| crystal | space group | system | method | median MFP of heat-carrying phonons [nm] | median vg (heat carriers) [km s⁻¹] | median relaxation time of heat-carrying phonons [ps] |
|---|---|---|---|---|---|---|
| Li2CaSiO4 | I-42m | at 300 K | r2SCAN | 21 | 4.4 | 4.0 |
| Cd2Sn2SbAs3 | C2 | at T = 300 K | r²SCAN+rVV10 | 190 | 2.0 | 78 |
| HfNH | F-43m | at T = 600 K | r2SCAN | 35 | 3.2 | 9.8 |
| RbDyO2 | R-3m | at 600 K | r2SCAN | 8.1 | 2.5 | 3.5 |
| Ge3O4 | P42/mbc | at T = 600 K | r2SCAN | 35 | 2.9 | 11 |
| CaLaMgAl2Si3O12(OH) | P21/m | at T = 600 K | r2SCAN | 6.3 | 3.0 | 2.2 |
| Ca2YSbO6 | R-3 | at T = 300 K | r2SCAN | 23 | 3.6 | 6.5 |
| CaYAgSe3 | P21/m | at T = 300 K | r2SCAN | 18 | 2.0 | 8.8 |